InGaZnO₄ (indium gallium zinc oxide) (P2/m), Se_O, Ga and Zn ordered in rows, charge +3, spin 1/2, on the O site with 1 Ga and 3 In at a mean 2.15 Å, about C1 symmetry, nucleus: Zn with 4 O at 1.94 to 2.15 Å, 2.92 Å from the atom with the most spin | DD-PBE0 on HSE06 geometries (remark: this charge is never the stable one; the isotropic part lacks core polarization) | isotropic hyperfine coupling constant of ⁶⁷Zn -5.59 MHz | axial hyperfine parameter b(⁶⁷Zn) (where A∥ = a + 2b) 0.34 MHz
ZnO (zinc monoxide), N_O-N_O associate, charge -1, spin 1/2, about Cs symmetry, nucleus: Zn with 1 N at 1.93 Å and 3 O at 2.00 to 2.02 Å, 1.93 Å from the atom with the most spin | DD-PBE0 on HSE06 geometries (remark: the isotropic part lacks core polarization) | isotropic hyperfine coupling constant of ⁶⁷Zn -16.3 MHz | axial hyperfine parameter b(⁶⁷Zn) (where A∥ = a + 2b) 1.22 MHz